Simulation summary

Task: estimate the r²SCAN on HSE06 geometries result for a defect pair of boron-site magnesium and nitrogen-site oxygen in hexagonal boron nitride (at the measured lattice, charge -1, spin 1/2, about Cs symmetry, nucleus: B with 3 N at 1.48 to 1.51 Å, with the most spin).
Answer: ¹¹B quadrupolar coupling constant CQ 0.91 MHz and ∫(ρ↑ − ρ↓) dV over the atom's Voronoi cell 0.412 electrons